Simulation summary

MnFeMoSb2P6O24 [R3]
functional: r2SCAN+U
volume: 12.8 Å³/atom